Task: estimate the DFT (LDA) result for Pca2₁ HfO2 with 6.25% Sm on cation sites, compensated by vacancies on 1.56% of O sites (0 GPa, Hf30Sm2O63 quasirandom supercell, single configuration, single domain, 1-axis on the long axis, 3-axis on the polarization vector as defined from cubic fluorite) (remark: not checked against measurements).
Answer: piezoelectric constant e33 -1.53 C/m², piezoelectric constant e31 -1.13 C/m², piezoelectric constant e32 -1.39 C/m², piezoelectric constant e15 -0.13 C/m² and piezoelectric constant e24 0.68 C/m²

Task: estimate the r²SCAN+rVV10 result for wurtzite AlN with 25% Sc on the cation sublattice ((0001) thin film under +1% biaxial strain, one quasirandom Al36Sc12N48 supercell, monodomain state) (remark: not checked against measurements).
Answer: piezoelectric constant e33 2.56 C/m², piezoelectric constant e31 -0.69 C/m², piezoelectric constant e15 -0.20 C/m² and piezoelectric constant e31,f of a clamped film -2.15 C/m²